First-principles data

## TiTaRhIr in I-4m2, no. 119
r2SCAN meta-GGA results
bare plasma frequency ω_pl: 5.39 eV
rms electron group velocity at E_F: 4.52 ×10⁵ m/s
electrical resistivity times electron MFP: 8.19 ×10⁻¹⁶ Ω m²
ω_p,min: 4.99 eV
maximum plasma frequency: 5.58 eV
resistivity scaling figure of merit ρλ for the best axis: 7.63 ×10⁻¹⁶ Ω m²

## Y2ScZn in Imm2, no. 44
r2SCAN meta-GGA results
bare plasma frequency ω_pl: 2.29 eV
rms electron group velocity at E_F: 2.35 ×10⁵ m/s
electrical resistivity times electron MFP: 24.7 ×10⁻¹⁶ Ω m²
ω_p,min: 1.61 eV
maximum plasma frequency: 3.00 eV
resistivity scaling figure of merit ρλ for the best axis: 16.9 ×10⁻¹⁶ Ω m²

## Np3ZrP4 in Cmmm, no. 65
r2SCAN meta-GGA results
bare plasma frequency ω_pl: 3.26 eV
rms electron group velocity at E_F: 4.18 ×10⁵ m/s
electrical resistivity times electron MFP: 22.3 ×10⁻¹⁶ Ω m²
ω_p,min: 2.92 eV
maximum plasma frequency: 3.63 eV
resistivity scaling figure of merit ρλ for the best axis: 18.7 ×10⁻¹⁶ Ω m²

## NpCuPO in P4/nmm
r2SCAN meta-GGA results
bare plasma frequency ω_pl: 0.43 eV
rms electron group velocity at E_F: 1.36 ×10⁵ m/s
electrical resistivity times electron MFP: 402 ×10⁻¹⁶ Ω m²
ω_p,min: 0.31 eV
maximum plasma frequency: 0.47 eV
resistivity scaling figure of merit ρλ for the best axis: 315 ×10⁻¹⁶ Ω m²

## Ba6H8S in R-3, no. 148
r2SCAN meta-GGA results
bare plasma frequency ω_pl: 0.87 eV
rms electron group velocity at E_F: 2.66 ×10⁵ m/s
electrical resistivity times electron MFP: 184 ×10⁻¹⁶ Ω m²
ω_p,min: 0.23 eV
maximum plasma frequency: 1.06 eV
resistivity scaling figure of merit ρλ for the best axis: 128 ×10⁻¹⁶ Ω m²

## Ta3Nb5 in P4/mmm
r2SCAN meta-GGA results
bare plasma frequency ω_pl: 8.12 eV
rms electron group velocity at E_F: 5.81 ×10⁵ m/s
electrical resistivity times electron MFP: 4.58 ×10⁻¹⁶ Ω m²
ω_p,min: 7.76 eV
maximum plasma frequency: 8.30 eV
resistivity scaling figure of merit ρλ for the best axis: 4.31 ×10⁻¹⁶ Ω m²

## La3Al2Ge4 in C2/m
r2SCAN meta-GGA results
bare plasma frequency ω_pl: 3.05 eV
rms electron group velocity at E_F: 4.30 ×10⁵ m/s
electrical resistivity times electron MFP: 24.3 ×10⁻¹⁶ Ω m²
ω_p,min: 2.64 eV
maximum plasma frequency: 3.28 eV
resistivity scaling figure of merit ρλ for the best axis: 21.9 ×10⁻¹⁶ Ω m²

## La2RuAuN in P4/mmm, no. 123
r2SCAN meta-GGA results
bare plasma frequency ω_pl: 4.34 eV
rms electron group velocity at E_F: 6.32 ×10⁵ m/s
electrical resistivity times electron MFP: 17.1 ×10⁻¹⁶ Ω m²
ω_p,min: 4.31 eV
maximum plasma frequency: 4.42 eV
resistivity scaling figure of merit ρλ for the best axis: 17.0 ×10⁻¹⁶ Ω m²

## Sc5NbCo6 in Immm, no. 71
r2SCAN meta-GGA results
bare plasma frequency ω_pl: 3.74 eV
rms electron group velocity at E_F: 5.03 ×10⁵ m/s
electrical resistivity times electron MFP: 18.0 ×10⁻¹⁶ Ω m²
ω_p,min: 3.25 eV
maximum plasma frequency: 4.17 eV
resistivity scaling figure of merit ρλ for the best axis: 14.6 ×10⁻¹⁶ Ω m²

## Ba2Bi3 in Immm, no. 71
r²SCAN+rVV10 results
bare plasma frequency ω_pl: 3.73 eV
rms electron group velocity at E_F: 6.68 ×10⁵ m/s
electrical resistivity times electron MFP: 26.9 ×10⁻¹⁶ Ω m²
ω_p,min: 1.04 eV
maximum plasma frequency: 5.70 eV
resistivity scaling figure of merit ρλ for the best axis: 12.7 ×10⁻¹⁶ Ω m²

## Mg5Pt3 in I4/mcm, no. 140
r2SCAN meta-GGA results
bare plasma frequency ω_pl: 4.92 eV
rms electron group velocity at E_F: 6.98 ×10⁵ m/s
electrical resistivity times electron MFP: 15.1 ×10⁻¹⁶ Ω m²
ω_p,min: 4.79 eV
maximum plasma frequency: 5.15 eV
resistivity scaling figure of merit ρλ for the best axis: 14.3 ×10⁻¹⁶ Ω m²

## ScZr5Al3 in P63/mcm
r2SCAN meta-GGA results
bare plasma frequency ω_pl: 3.14 eV
rms electron group velocity at E_F: 3.32 ×10⁵ m/s
electrical resistivity times electron MFP: 17.4 ×10⁻¹⁶ Ω m²
ω_p,min: 2.48 eV
maximum plasma frequency: 4.16 eV
resistivity scaling figure of merit ρλ for the best axis: 10.1 ×10⁻¹⁶ Ω m²